Simulation summary

Crystal  Space group  Case  Theory  Remark  Lattice thermal conductivity at 300 K (with only the defect's mass change) [W/(m K)]
4H-SiC  P63mc  Mo on Si's site, 4H polytype, quasi-cubic (k) Si site, charge +1, 1 unpaired electron, no free-carrier scattering, 1e20 defects/cm³, averaged over directions  r2SCAN + T-matrix and Boltzmann transport  this method missed its lab check on dopants that give free carriers; leaves out scattering by the defect's spin or reorientation; rough, as its electronic state depends on the k-points  192